crystal & space group & system & theory & remark & electron affinity [eV] & experimental value \\
\hline
Al2Ga2SiO8(001) & #12 & t_film = 7.5 Å & PBE0 & - & 4.10 & - \\
ordered Hf0.5Ti0.5O2(010) & #7 & t_film = 5.3 Å & LAK & - & 4.14 & - \\
Sn2Ge2SeTe3 & Cm & (010) surface, 10.8 Å film & DFT-LDA & - & 4.38 & - \\
1T-tin(IV) selenide & - & two-dimensional (2D) nanosheet, thickness of 3 layers & r2SCAN meta-GGA & - & 5.30 & SnSe2 (P-3m1): electron affinity 5.18 eV (n-type) \\
ordered HgS0.5Se0.5(11-20) & #156 & t_film = 8.5 Å & HSEsol & - & 4.53 & - \\
BaAg2SnS4 & I222 & (001) surface, 4.2 Å film & PBEsol+D3(BJ) & - & 3.74 & - \\
AlBN2(11-20) & #160 & t_film = 8.6 Å & revPBE & - & 2.40 & - \\
α-quartz BeF2 & P3121 & (0001) surface, 10.4 Å film & GGA-PBE & - & 2.05 & - \\
Sn2Pb2I3Br5 & - & two-dimensional (2D) nanosheet & GGA-PBEsol & doubtful: the cells may differ in a second way, such as a distortion that only some of them made, so their differences needn't come from the stated change & 4.14 & - \\
ordered CdSe0.5Te0.5(11-20) & #156 & t_film = 4.4 Å & HSE06@PBE & - & 3.26 & - \\
beta-silicon carbide(110) & - & 7.8 Å layer with hydrogen surface passivation & RPBE & - & 2.81 & - \\
ordered Mg0.5Zn0.5Se(10-10) & #166 & t_film = 5.5 Å & HSEsol & - & 3.82 & - \\
silicon-III(110) & - & 4.7 Å layer with hydrogen surface passivation & GGA-PBEsol & - & 3.01 & - \\
InGa3AlAs5 (indium gallium aluminum arsenide) & #8 & (010) face, t_film = 4.1 Å & GGA-PBE & - & 3.65 & - \\
4H-SnS2 & P63mc & sheet, 1 layer & optB86b-vdW & - & 5.36 & SnS2 (P-3m1): electron affinity 4.2 eV \\
orthorhombic ZnGeN2 & Pna21 & (100) surface, 5.4 Å film & revPBE+D3(BJ) & - & 3.99 & - \\
half-Heusler CoTaSb(110) & - & t_film = 8.4 Å & GGA-PBE & - & 4.50 & - \\
α-quartz SiO2 & P3221 & (0001) surface, 7.3 Å film & PBEsol+D3 & - & 4.86 & SiO2 (phase not stated): electron affinity 0.9 eV \\
SnSSe & #164 & two-dimensional (2D) nanosheet, thickness of 2 layers & DFT-LDA & doubtful & 5.67 & - \\
AlInTeSe & - & sheet & DFT-LDA & doubtful & 4.26 & - \\
beta-zirconium nitride iodide & - & two-dimensional (2D) nanosheet, thickness of 2 layers & optB88-vdW & - & 4.70 & - \\
ordered PbS0.5Se0.5(110) & #99 & t_film = 9.2 Å & DFT-LDA & - & 4.09 & - \\
beta-silicon nitride(0001) & - & t_film = 5.8 Å & DFT-LDA & - & 4.16 & Si3N4 (amorphous): electron affinity 2.1 eV \\
Li3PS2Se2 & P-421m & (100) surface, 6.2 Å film & GGA-PBE & - & 3.46 & - \\
ordered Sn0.5Si0.5O2(010) & #65 & t_film = 9.8 Å & r2SCAN meta-GGA & - & 5.64 & - \\
Sn2Si3C4Ge & P3m1 & (11-20) surface, 6.9 Å film & r2SCAN meta-GGA & - & 4.44 & - \\
zinc-blende mercuric selenide(110) & #216 & t_film = 8.7 Å & rSCAN & - & 4.75 & - \\
titanium orthosilicate(100) & #65 & t_film = 9.4 Å & GGA-PBE & - & 6.80 & - \\
PbSb2O6-type calcium metaantimonate(11-20) & - & t_film = 10.6 Å & GGA-PBE & - & 5.35 & - \\
zinc(II) selenide & - & (10-10)-oriented slab, ≈10 Å thick, Se → Te substitution at the outermost Se sites & HSE06 hybrid DFT & - & 3.23 & - \\
alpha-SnO & P4/nmm & sheet, 2 layers & r2SCAN+rVV10 & - & 3.55 & SnO (P4/nmm): electron affinity 3.8 eV (printed film about 4 nm thick, UPS) \\
In3P2As & Imm2 & (010) surface, 6.3 Å film & r2SCAN meta-GGA & - & 4.47 & - \\